Calculated properties

r2SCAN with a full core hole gives an O atom (neighbours Zn at 1.88 Å (which has 4 O), Zn at 1.95 Å (4 O), Zn at 1.97 Å (4 O), Zn at 2.34 Å (5 O)) in amorphous Ga-Zn oxide (Ga:Zn = 1:5) (defect-free, quenched sample 2, 1 eV broadening, energy scale calibrated to ZnO's measured peak) (remark: not checked against measurements; a learned potential made the glass) a X-ray absorption cross-section σ at O K-edge peak 1 of 3 of 1.10 Mb, a σ_peak (O K-edge, 2nd of 3 peaks) of 0.93 Mb and an O K-edge XANES intensity at the top of peak 3 of 3 (as a cross section) of 0.43 Mb.
r2SCAN with half a core hole predicts that an O atom (neighbours Zn at 1.97 Å (which has 4 O), Zn at 1.99 Å (4 O), Ga at 2.06 Å (5 O), Zn at 2.11 Å (5 O); 2.62 Å from the defect) at an O vacancy (charge +2; the missing O was bonded to 4 Zn; nearest metals Zn at 2.2 Å, Zn at 2.6 Å, Zn at 3.0 Å, Ga at 3.1 Å and Zn at 3.2 Å) in Ga-Zn-O in the amorphous phase (Ga:Zn at. ratio 1:2) (spectrum broadened by 1 eV, photon energies calibrated using the experimental ZnO peak) (remark: not checked against measurements; a learned potential made the glass) has a X-ray absorption cross-section σ at O K-edge peak 1 of 3 of 1.19 Mb, a σ_peak (O K-edge, 2nd of 3 peaks) of 0.82 Mb and an O K-edge XANES intensity at the top of peak 3 of 3 (as a cross section) of 0.60 Mb.
r2SCAN with a full core hole predicts that an O atom (neighbours Ga at 1.81 Å (which has 4 O), Zn at 1.90 Å (4 O), Zn at 1.95 Å (4 O)) in low-density amorphous structure of InGaZnO₄ at 5.24 grams per cubic centimetre (melt-quench model no. 6, without defects, 1 eV smearing, energy calibration from the experimental ZnO peak position) (remark: not checked against measurements; a learned potential made the glass) has a X-ray absorption cross-section σ at O K-edge peak 1 of 3 of 1.08 Mb, a σ_peak (O K-edge, 2nd of 3 peaks) of 0.59 Mb and an O K-edge XANES intensity at the top of peak 3 of 3 (as a cross section) of 0.54 Mb.
r2SCAN with a full core hole predicts that an O atom (neighbours Zn at 1.93 Å (which has 4 O), Zn at 1.94 Å (4 O), Zn at 1.99 Å (4 O), Zn at 2.00 Å (4 O)) in In-Zn-O in the amorphous phase (In:Zn at. ratio 1:2) (melt-quench model no. 6, without defects, 1 eV smearing, energy calibration from the experimental ZnO peak position) (remark: not checked against measurements; a learned potential made the glass) has a X-ray absorption cross-section σ at O K-edge peak 1 of 2 of 0.99 Mb and a σ_peak (O K-edge, 2nd of 2 peaks) of 1.09 Mb.
r2SCAN with half a core hole gives an O atom (neighbours Zn at 1.87 Å (which has 4 O), Ga at 1.95 Å (5 O), Zn at 2.07 Å (4 O), In at 2.28 Å (5 O); 2.17 Å from the defect) at an O vacancy (charge +2; the missing O was bonded to 1 In, 1 Ga and 2 Zn; nearest metals Zn at 1.9 Å, Ga at 2.0 Å, In at 2.0 Å, Zn at 2.7 Å and Zn at 3.7 Å) in non-crystalline In–Ga–Zn oxide with [In]:[Ga]:[Zn] = 2:1:1 (spectrum broadened by 1 eV, photon energies calibrated using the experimental ZnO peak) (remark: not checked against measurements; a learned potential made the glass; includes a lasting rearrangement of the glass) a X-ray absorption cross-section σ at O K-edge peak 1 of 3 of 1.19 Mb, a σ_peak (O K-edge, 2nd of 3 peaks) of 0.61 Mb and an O K-edge XANES intensity at the top of peak 3 of 3 (as a cross section) of 0.52 Mb.
r2SCAN with half a core hole predicts that an O atom (neighbours Ga at 1.82 Å (which has 4 O), Ga at 1.94 Å (5 O), Zn at 2.26 Å (6 O)) in amorphous Ga-Zn oxide (Ga:Zn = 5:1) (defect-free, quenched sample 5, 1 eV broadening, energy scale calibrated to ZnO's measured peak) (remark: not checked against measurements; a learned potential made the glass) has a X-ray absorption cross-section σ at O K-edge peak 1 of 2 of 1.32 Mb and a σ_peak (O K-edge, 2nd of 2 peaks) of 0.95 Mb.
r2SCAN with half a core hole gives an O atom (neighbours Ga at 1.86 Å (which has 5 O), Zn at 2.01 Å (4 O), In at 2.08 Å (5 O)) in non-crystalline In–Ga–Zn oxide with [In]:[Ga]:[Zn] = 2:1:2 (melt-quench model no. 5, without defects, 1 eV smearing, energy calibration from the experimental ZnO peak position) (remark: not checked against measurements; a learned potential made the glass) a X-ray absorption cross-section σ at O K-edge peak 1 of 3 of 1.00 Mb, a σ_peak (O K-edge, 2nd of 3 peaks) of 1.06 Mb and an O K-edge XANES intensity at the top of peak 3 of 3 (as a cross section) of 0.61 Mb.
r2SCAN with a full core hole predicts that an O atom (of a hydroxyl; neighbours Ga at 1.88 Å (which has 4 O), Zn at 2.00 Å (5 O); H at 0.966 Å; 0.97 Å from the defect) at interstitial H (charge +1; as a hydroxyl; nearest metals Ga at 2.4 Å, Zn at 2.4 Å, Ga at 3.0 Å, Zn at 3.1 Å and Zn at 3.5 Å) in amorphous Ga-Zn oxide (Ga:Zn = 1:1) (1 eV broadening, energy scale calibrated to ZnO's measured peak) (remark: not checked against measurements; a learned potential made the glass) has a X-ray absorption cross-section σ at O K-edge peak 1 of 2 of 1.57 Mb and a σ_peak (O K-edge, 2nd of 2 peaks) of 0.52 Mb.
LAK with a full core hole on r2SCAN geometries gives an O atom (of a hydroxyl; neighbours Ga at 1.87 Å (which has 4 O), In at 2.24 Å (6 O), Zn at 2.49 Å (4 O); H at 0.973 Å; 0.97 Å from the defect) at interstitial H (charge +1; as a hydroxyl; nearest metals Ga at 2.3 Å, Ga at 2.6 Å, In at 2.7 Å, Zn at 3.0 Å and Ga at 3.2 Å) in amorphous In-Ga-Zn oxide (In:Ga:Zn = 1:4:1) (1 eV broadening, energy scale calibrated to ZnO's measured peak) (remark: not checked against measurements; a learned potential made the glass) a X-ray absorption cross-section σ at O K-edge peak 1 of 2 of 1.63 Mb and a σ_peak (O K-edge, 2nd of 2 peaks) of 0.91 Mb.
LAK with a full core hole on r2SCAN geometries gives the mean spectrum of 8 random O atoms in Ga-Zn-O in the amorphous phase (Ga:Zn at. ratio 2:1) (melt-quench model no. 6, without defects, 1 eV smearing, energy calibration from the experimental ZnO peak position) (remark: not checked against measurements; a learned potential made the glass) an O K-edge XAS cross section at the maximum of the sole peak of 1.06 Mb.
LAK with a full core hole on r2SCAN geometries gives an O atom (neighbours Ga at 1.91 Å (which has 5 O), In at 2.14 Å (5 O), In at 2.16 Å (5 O)) in In-Ga-O in the amorphous phase (In:Ga at. ratio 1:2) (melt-quench model no. 5, without defects, 1 eV smearing, energy calibration from the experimental ZnO peak position) (remark: not checked against measurements; a learned potential made the glass) a X-ray absorption cross-section σ at O K-edge peak 1 of 2 of 0.96 Mb and a σ_peak (O K-edge, 2nd of 2 peaks) of 0.88 Mb.
r2SCAN with half a core hole predicts that an O atom (neighbours Ga at 1.82 Å (which has 5 O), Ga at 2.07 Å (6 O), In at 2.08 Å (5 O)) in amorphous In-Ga oxide (In:Ga = 1:5) (defect-free, quenched sample 1, 1 eV broadening, energy scale calibrated to ZnO's measured peak) (remark: not checked against measurements; a learned potential made the glass) has a X-ray absorption cross-section σ at O K-edge peak 1 of 2 of 0.79 Mb and a σ_peak (O K-edge, 2nd of 2 peaks) of 1.23 Mb.
r2SCAN with a full core hole predicts that the mean spectrum of 8 random O atoms in In-Zn-O in the amorphous phase (In:Zn at. ratio 1:5) (melt-quench model no. 2, without defects, 1 eV smearing, energy calibration from the experimental ZnO peak position) (remark: not checked against measurements; a learned potential made the glass) has a X-ray absorption cross-section σ at O K-edge peak 1 of 2 of 0.95 Mb and a σ_peak (O K-edge, 2nd of 2 peaks) of 0.88 Mb.
r2SCAN with a full core hole predicts that an O atom (neighbours Ga at 1.92 Å (which has 5 O), In at 2.12 Å (6 O), In at 2.17 Å (5 O)) in In-Ga-O in the amorphous phase (In:Ga at. ratio 2:1) (melt-quench model no. 7, without defects, 1 eV smearing, energy calibration from the experimental ZnO peak position) (remark: not checked against measurements; a learned potential made the glass) has a X-ray absorption cross-section σ at O K-edge peak 1 of 4 of 0.99 Mb, a σ_peak (O K-edge, 2nd of 4 peaks) of 0.68 Mb, an O K-edge XANES intensity at the top of peak 3 of 4 (as a cross section) of 0.84 Mb and a maximum cross-section of the 4th of 4 peaks in the O K-edge absorption spectrum of 0.40 Mb.
LAK with a full core hole on r2SCAN geometries predicts that an O atom (neighbours Zn at 1.94 Å (which has 4 O), In at 2.10 Å (6 O), In at 2.13 Å (6 O), In at 2.32 Å (6 O)) in non-crystalline In–Ga–Zn oxide with [In]:[Ga]:[Zn] = 2:1:3 (melt-quench model no. 1, without defects, 1 eV smearing, energy calibration from the experimental ZnO peak position) (remark: not checked against measurements; a learned potential made the glass) has a X-ray absorption cross-section σ at O K-edge peak 1 of 3 of 0.92 Mb, a σ_peak (O K-edge, 2nd of 3 peaks) of 0.92 Mb and an O K-edge XANES intensity at the top of peak 3 of 3 (as a cross section) of 0.32 Mb.
r2SCAN with half a core hole gives the mean spectrum of 8 random O atoms in In-Zn-O in the amorphous phase (In:Zn at. ratio 5:1) (melt-quench model no. 3, without defects, 1 eV smearing, energy calibration from the experimental ZnO peak position) (remark: not checked against measurements; a learned potential made the glass) a X-ray absorption cross-section σ at O K-edge peak 1 of 2 of 0.99 Mb and a σ_peak (O K-edge, 2nd of 2 peaks) of 0.88 Mb.